DFT results

We ran GFN1-xTB (tight binding) on SiC (space group P3m1, #156) and found that its elastic stiffness c44 is 101.1 GPa, its Poisson's ratio (Voigt–Reuss–Hill average) is 0.238, its longitudinal acoustic velocity (polycrystalline average) is 11.30 km/s, its transverse elastic wave velocity in the polycrystal is 6.623 km/s and its Debye temperature derived from elastic moduli is 969.0 K. Experimentally, SiC (3C, F-43m) has a Debye temperature of 1200 K. Experimentally, SiC (6H, P63mc) has a Poisson's ratio of 0.17. Experimentally, SiC (phase not stated) has a longitudinal speed of sound of 12 km/s (ceramic, 298 K, hot-pressed) and a transverse speed of sound of 7.2 km/s (ceramic, armour-grade tile, density 3.155 g/cm3, ultrasonic).